Calculated properties

When polar o-ZrO2 with 3.12% of the cations replaced by Sr and 1.56% of the O sites left vacant as compensation ((001)-oriented film at -2% biaxial strain, single Zr31SrO63 special quasirandom structure) is calculated with r2SCAN+rVV10, the average effective coordination number of Sr is 6.2, the mean Sr bond length is 2.429 angstrom, the average effective coordination number of Zr is 6.7, the mean Zr bond length is 2.128 angstrom, the average effective coordination number of O is 3.4 and the mean O bond length is 2.128 angstrom.

When polar orthorhombic (Pca21) HfO2 with Sr on 3.12% of the cation sites and compensating vacancies on 1.56% of the O sites (clamped to the polar phase's (111) plane at 0% biaxial strain, in its own lowest orientation, one quasi-random Hf31SrO63 cell) is calculated with r2SCAN+rVV10, the average effective coordination number of Sr is 6.3, the mean Sr bond length is 2.434 angstrom, the average effective coordination number of Hf is 6.7, the mean Hf bond length is 2.128 angstrom, the average effective coordination number of O is 3.4 and the mean O bond length is 2.129 angstrom.